DFT results

We ran rigid-ion Morse (force field) on monoclinic Ba$_4$SrCaO$_6$ in C2/m, no. 12 (remark: doubtful: the cell and its end members may not have kept one structure) and found that its E$_{mix}$ (ref. Ba$_2$SrO$_3$ and Ba$_2$CaO$_3$, both Immm) is 1.538 meV atom⁻¹.